1. D023 HfAl₃: revPBE average volume per atom 17.5 Å³/atom